Simulation summary

Q: What does r2SCAN+U give for PbLa7Cu16O32 (P1, No. 1)?
A: The bulk modulus is 154 GPa.

Q: What does r2SCAN+rVV10 give for Tl2Nb4O11 (C2/c, No. 15)?
A: The bulk modulus is 162 GPa.

Q: What does r2SCAN+rVV10 give for GaTeI (Pnma)?
A: The bulk modulus is 19 GPa.

Q: What does r2SCAN+rVV10 give for magnesium indium telluride (MgIn2Te4) (P-42c, No. 112)?
A: The bulk modulus is 28 GPa.

Task: estimate the r2SCAN result for LiBa2Sn (Pnma).
Answer: bulk modulus 17 GPa

Task: estimate the r2SCAN result for Ba2LuGaSe5 (Cmc2_1, No. 36).
Answer: bulk modulus 39 GPa

Task: estimate the r2SCAN result for antiperovskite Ni3GaN.
Answer: bulk modulus 215 GPa

Task: estimate the r2SCAN result for RbCdAs (P4/nmm, No. 129).
Answer: bulk modulus 26 GPa

Task: estimate the r2SCAN+rVV10 result for Ca2MnIn2As2Te2 (P6_3/mmc, No. 194).
Answer: bulk modulus 52 GPa

Q: What does r2SCAN give for Y2SiO4Te (Pbcm, No. 57)?
A: The bulk modulus is 120 GPa.

Q: What does r2SCAN give for PdPtIn2 (Fm-3m, No. 225)?
A: The bulk modulus is 148 GPa.

Task: estimate the r2SCAN+U result for NaBa8Cu3(AsO4)7(SO4) (Pm).
Answer: bulk modulus 55 GPa